## pristine monoclinic HfO2(-111), surface O atom (bonded to 3 Hf, and to Zr of the adsorbate; 0.5 Å below the adsorbate-free surface's top heavy atom; one of 2 alike) beside the adsorbed product of the step Zr(NMe2)4 → Zr(NMe2)3* + NMe2*, surface coverage 0.76 nm⁻²
HSE06 ΔSCF on r2SCAN+rVV10 geometries results
remark: its lab check passed, but had no case like this; the product may have lower forms
binding energy Eb of the oxygen 1s level with respect to the vacuum level of the surface without adsorbates (calibrated to one measured line): 535.48 eV
ΔBE(O 1s) vs. the substrate peak: 0.00 eV